Calculated properties

Calculations on a (14-50)-oriented RhLa3O6 surface in R-3 (outermost layer LaO2, subsurface LaRhO2, from the bulk band edges) with HSE06 yield an E_vac − E_VBM of 4.49 eV.

With HSE06, we obtain for a (11-20)-oriented Mg4TeSe3 surface in R3m (outermost layer Mg4TeSe3, subsurface Mg4TeSe3, from the bulk band edges) an E_vac − E_VBM of 5.85 eV.

With r²SCAN, we obtain for a (010)-oriented double perovskite calcium orthotellurate surface (outermost layer O, subsurface O and CaO, from the bulk band edges) an E_vac − E_VBM of 6.95 eV.

With r²SCAN, we obtain for a (100)-oriented Sn2Ag3Ge3P6 surface in I-43m (outermost layer half a plane of Ge, subsurface 2 Sn, from the bulk band edges) an E_vac − E_VBM of 4.60 eV.

With r2SCAN+rVV10, we obtain for a (01-111)-oriented tetradymite-type Sb2Te2Se surface (outermost layer Te, subsurface Sb, from the bulk band edges) an E_vac − E_VBM of 4.54 eV.

Calculations on a (110)-oriented Zr(C2O4)(OH)2 surface in C2/c (outermost layer O, subsurface CH, from the bulk band edges) with HSE06 yield an E_vac − E_VBM of 7.14 eV.

Calculations on a (10-14)-oriented sodium indate surface in R-3m (outermost layer O, subsurface NaIn, from the bulk band edges) with HSE06 yield an E_vac − E_VBM of 6.12 eV.

With HSE06, we obtain for the (101) surface of Ba2SrIn2O6 in I4/mmm (ending in InO over O, from the bulk band edges) an E_vac − E_VBM of 4.87 eV.

Calculations on a (111)-oriented ZnCu2SiSe2S2 surface in Fmm2 (outermost layer half a plane of Zn, subsurface S, from the bulk band edges) with r²SCAN yield an E_vac − E_VBM of 5.37 eV.

With HSE06, we obtain for a (102)-oriented ZnHgMg2Se4 surface in I-42m (outermost layer ZnHgMg2Se4, subsurface ZnHgMg2Se4, from the bulk band edges) an E_vac − E_VBM of 6.49 eV.

Calculations on a (100)-oriented AlBa3O4F surface in Pnma (outermost layer O, subsurface Ba, from the bulk band edges) with HSE06 yield an E_vac − E_VBM of 5.44 eV.

Calculations on the (100) surface of wurtz-stannite AgCd2GaSe4 in Pmn21 (ending in AgGaSe2 over Se, from the bulk band edges) with r2SCAN+rVV10 yield an E_vac − E_VBM of 5.80 eV.

Calculations on the (11-212) surface of SrNi(SeO4)2 in R-3 (ending in O (out of SrNiSe2O6) over O, SrNiSe2O5 (out of SrNiSe2O6) and O, from the bulk band edges) with r2SCAN+U yield an E_vac − E_VBM of 8.23 eV.

With HSE06, we obtain for the (110) surface of ZnSnSbAs in Cc (ending in half a plane of Sb over Zn, from the bulk band edges) an E_vac − E_VBM of 4.54 eV.

With HSE06, we obtain for the (11-20) surface of BaSr2MgSi2O8 in P-3m1 (ending in 2 O over BaSr2MgSi2O4, from the bulk band edges) an E_vac − E_VBM of 7.18 eV.

With HSE06, we obtain for a (010)-oriented LaSi3N5 surface in P212121 (outermost layer N, subsurface Si, from the bulk band edges) an E_vac − E_VBM of 5.88 eV.

With r²SCAN, we obtain for a (10-10)-oriented zinc sulfide surface in P63mc (outermost layer Zn7S7, subsurface Zn7S7, from the bulk band edges) an E_vac − E_VBM of 6.58 eV. Experiment gives ZnS (phase not stated) an ionisation energy of 7.5 eV (photothreshold).

With r²SCAN, we obtain for a (100)-oriented V2ZnSrO7 surface in P21/c (outermost layer O, subsurface O and SrZnVO2, from the bulk band edges) an E_vac − E_VBM of 7.67 eV.

Calculations on the (100) surface plane of clinoenstatite (magnesium metasilicate) (outermost layer half a plane of Mg, subsurface O, from the bulk band edges) with HSE06 yield an E_vac − E_VBM of 6.72 eV.

Calculations on a (010)-oriented C16H26Cu2N4O12 surface in P-1 (outermost layer H (out of H2O), subsurface 2 H (out of 6 H), C, H (out of H2O), H, C, H (out of HO), C and CO2, from the bulk band edges) with r2SCAN+rVV10 yield an E_vac − E_VBM of 4.79 eV.

With r²SCAN, we obtain for the (001) surface of Li4NpO5 in I4/m (ending in Li4NpO5 over Li4NpO5, from the bulk band edges) an E_vac − E_VBM of 4.45 eV.

With HSE06, we obtain for a (10-14)-oriented Mg2SeS surface in R-3m (outermost layer Mg2SeS, subsurface Mg2SeS, from the bulk band edges) an E_vac − E_VBM of 5.53 eV.

With HSE06, we obtain for a (0001)-oriented W2Se3S surface in P-6m2 (outermost layer Se, subsurface W, Se, Se, W, Se and S, from the bulk band edges) an E_vac − E_VBM of 5.25 eV.

With HSE06, we obtain for a (101)-oriented SnZn2GeAs4 surface in I-4 (outermost layer half a plane of Zn, subsurface As, from the bulk band edges) an E_vac − E_VBM of 5.19 eV.

With r2SCAN+rVV10, we obtain for the (20-1) surface of Sn2GeF8 in C2/m (ending in F over F and 2 F, from the bulk band edges) an E_vac − E_VBM of 7.51 eV.

Calculations on the (101) surface of In2Se5 in I4/m (ending in Se over In, Se and Se, from the bulk band edges) with HSE06 yield an E_vac − E_VBM of 6.04 eV.

Calculations on the (100) surface of SrMo2O2(P2O7)2 in P21/c (ending in O over half a plane of O, O, Mo and P, from the bulk band edges) with r2SCAN+U yield an E_vac − E_VBM of 8.56 eV.

With r²SCAN, we obtain for a (031)-oriented Zr3Y4O12 surface in P-1 (outermost layer ZrO2, subsurface Y4ZrO8, from the bulk band edges) an E_vac − E_VBM of 5.74 eV.

Calculations on a (001)-oriented calcium molybdate surface in C2/m (outermost layer 2 O, subsurface Ca, from the bulk band edges) with HSE06 yield an E_vac − E_VBM of 8.20 eV.

With r²SCAN, we obtain for a (001)-oriented strontium magnesium tungstate surface in I4/m (outermost layer MgWO4, subsurface Sr2O2, from the bulk band edges) an E_vac − E_VBM of 6.36 eV.

With HSE06, we obtain for a (001)-oriented post-perovskite PtCaO3 surface (outermost layer CaO, subsurface O, from the bulk band edges) an E_vac − E_VBM of 4.94 eV.

Calculations on a (010)-oriented LaCO surface in C2/m (outermost layer LaCO, subsurface LaCO, from the bulk band edges) with HSE06 yield an E_vac − E_VBM of 5.66 eV.